Calculated properties

amorphous InGaZnO4 of low density (5.53 g/cm³), In atom (with a share of the trapped electrons; neighbours O at 2.11, 2.14, 2.32 and 2.47 Å; nearest metal Ga at 2.64 Å; 1.71 Å from the defect) at an O vacancy (charge 0; the missing O was bonded to 1 In and 2 Ga; nearest metals Ga at 1.6 Å, In at 1.7 Å, Ga at 2.5 Å, Zn at 3.0 Å and Ga at 3.5 Å) by r²SCAN (remark: a learned potential made the glass) → defect-induced increase in the s-electron population of the atom's sphere 0.13